First-principles data

Pb5(PO4)3F in P63/m by DFT (r2SCAN) -> energy above hull 0.0 meV/atom, cohesive energy 4.94 eV/atom, density 7.08 g/cm³, formation energy with spin-orbit coupling -2.028 eV/atom
PtSnS3 in Pnma by r²SCAN+rVV10 -> wavelength (dip in reflectance) 700 nm, reflectance (dip in reflectance) 38 %
CuNb2Te4 in P3m1 by r²SCAN+rVV10 -> field gradient Vzz (Cu) -2.71 ×10²¹ V/m², field gradient's asymmetry (Cu) 0.00, quadrupole coupling size (Cu) 14.4 MHz, highest NQR line (Cu) 7.22 MHz
K2La2IrO7 in R-3c by DFT (r2SCAN) -> mean Bader charge (K) 0.85 e, mean Bader charge (La) 2.14 e, mean Bader charge (Ir) 2.22 e, mean Bader charge (O) -1.17 e
K3AlBr6 in Cmc2_1 by r²SCAN+rVV10 -> energy above hull 76 meV/atom, cohesive energy 3.20 eV/atom, density 2.89 g/cm³
Y6PtBi2 in P-62m by r²SCAN+rVV10 -> states at the Fermi level per eV per atom of its element (Y 4d) 0.68, states at the Fermi level per eV per atom of its element (Pt 5d) 0.13, states at the Fermi level per eV per atom of its element (Bi 6s) 0.010, states at the Fermi level per eV per atom of its element (Bi 6p) 0.076
Sr4BiI5 in C2/m by r²SCAN+rVV10 -> energy above hull 7 meV/atom, cohesive energy 3.52 eV/atom, density 4.51 g/cm³, formation energy with spin-orbit coupling -1.743 eV/atom
NaB3SeO7 in P21/c by DFT (r2SCAN) -> electrons per atom (filled shells, B 2p) 1.1, band centre from the valence band top (filled shells, B 2p) -5.56 eV, electrons per atom (filled shells, Se 4p) 2.2, band centre from the valence band top (filled shells, Se 4p) -4.62 eV, electrons per atom (filled shells, O 2p) 4.9, band centre from the valence band top (filled shells, O 2p) -3.24 eV
Na2PuBr2Cl4 in C2/m by r²SCAN+rVV10 -> mean electron effective mass 30.00 electron masses
SmPtGe in Pnma by DFT (r2SCAN) -> colour CIELAB (L*) 71, colour CIELAB (a*) 3, colour CIELAB (b*) 4, colour CIELAB (C*) 5
CoPt2Cu in Pmmm by DFT (r2SCAN) -> nearest neighbours (Co–Pt) 2.64 Å, nearest neighbours (Pt–Cu) 2.65 Å
LiSrNiF6 in P-31c by r²SCAN+U -> electrons per atom (filled shells, Ni 3d) 7.6, band centre from the valence band top (filled shells, Ni 3d) -4.11 eV, electrons per atom (filled shells, F 2p) 5.7, band centre from the valence band top (filled shells, F 2p) -1.59 eV